Simulation summary

ruthenium monoaluminide (space group Pm-3m), kink in a ledge lying along [1-11] on the (110) surface plane, unreconstructed, from the vicinal (6 5 -2) and (10 7 -2) surfaces with kinks 8.6 and 12.0 Å apart and terraces 8.0 and 8.9 Å wide, mean of its four sorts of kink
functional: PBEsol
remark: the same calculation in r2SCAN+rVV10 missed its lab check; not converged with the slab's thickness or the k-mesh; negative in at least one functional, perhaps from numerical error or the kinks' interaction; may include a rearrangement that the flat terrace's cell can't make
formation energy per kink: 243 meV